Formula  Space group  Method  Result
SiU3  I4/mcm  rev-vdW-DF2  magnetic moment 0.0 μB per atom
KH3Se2O6  Pbcn  DFT-r2SCAN  atomic volume 13 A^3/atom